DFT results

wurtzite AlN co-doped with Zn (16.7% of cation sites) and Zr (16.7% of cation sites), zero external stress, single Al32Zn8Zr8N48 SQS cell, lowest-lying free (unconstrained) switching path found, 48-f.u. cell; GGA-PBEsol (remark: not checked against measurements); ΔEsw (switching barrier) 66.6 meV per formula unit
GeH4 on the bare molybdenum (110) surface, coverage 0.89 per nm², reacted: split into GeH (on Mo) and 3 × H (on Mo), 3 Ge-H bonds opened; RPBE (remark: the same calculation in r2SCAN+rVV10 missed its lab check); energy change on reactive adsorption of the gas-phase molecule (negative if exothermic) -3.40 eV
Mg-doped Pbcn HfO2 (6.25 cat.% Mg) with compensating O vacancies on 3.12% of O sites, fully relaxed, single Hf30Mg2O62 SQS; r2SCAN+rVV10 (remark: not checked against measurements); shortest axis of the pseudocubic unit cell 4.959 Å; intermediate pseudocubic lattice constant 5.166 Å; longest edge of the pseudocubic cell 5.581 Å
bare copper(111), reaction Hthd → C11H19O2* + H* (by C-H scission; Hthd = 2,2,6,6-tetramethyl-3,5-heptanedione (enol)), in-plane cell area 1.48 nm²; rev-vdW-DF2//r2SCAN+rVV10 (remark: not checked against measurements); reaction energy before product desorption, relative to the separated reactants 0.19 eV
β-Ga2O3 (C2/m) with Sc on 8.33% of the Ga sites (3.2×10²¹ cm⁻³), periodic array of neutral dopants, site beside 6 O, at the undoped r2SCAN lattice, no spin-orbit coupling; TASK on r2SCAN geometries (remark: not checked against measurements); ratio of doped to pristine conduction band velocity where EF would lie with one electron per dopant, corrected for the array's zone folding 0.93; Bloch spectral weight of the unfolded CB where EF would lie if each dopant donated one electron 88 %; Sc character of the conduction band at the Fermi level corresponding to one electron per dopant 5.9 %; conduction-band character from the original atom on the dopant site before substitution, at the one-electron-per-dopant Fermi level 4.1 %
amorphous In-Ga-Zn oxide (In:Ga:Zn = 3:1:1), Zn atom (bonded to 5 O; 3.90 Å from the defect) at an O vacancy holding one H (charge -1; as H on metal; the missing O was bonded to 3 In; nearest metals In at 1.8 Å, In at 2.0 Å, In at 2.5 Å, Zn at 2.6 Å and In at 3.6 Å); r²SCAN (remark: not checked against measurements; a learned potential made the glass; metals trap two of the electrons, and in HSE06 such forms are almost never as stable as charge +1; without the cell's charged background, about 0.2 eV higher per unit of positive charge; with the core hole its sign may differ); initial-state contribution to the Zn 1s binding energy shift from the average over Zn atoms in the defect-free film 0.13 eV; Zn 1s BE shift (initial state only, same atom, defective minus pristine) -0.01 eV
the reaction Cu(Me-amd)* + H* → Cu* + HMe-amd* on Al-terminated θ-CuAl2(001), HMe-amd: N,N'-dimethylacetamidine, Me-amd: N,N'-dimethylacetamidinate; r2SCAN+rVV10//rev-vdW-DF2 (remark: the same calculation in rev-vdW-DF2 missed its lab check; the surface itself rearranges; only an estimate, as no saddle converged); E_act vs. separately adsorbed reactants 0.97 eV
tetragonal (P42/nmc) ZrO2 co-doped with 12.5 at.% Al and 12.5 at.% Ta (cation basis), fully relaxed, single Zr24Al4Ta4O64 SQS; r2SCAN+rVV10 (remark: the tetragonal cell is distorted, and is tetragonal only on average); volume per cation 33.12 Å³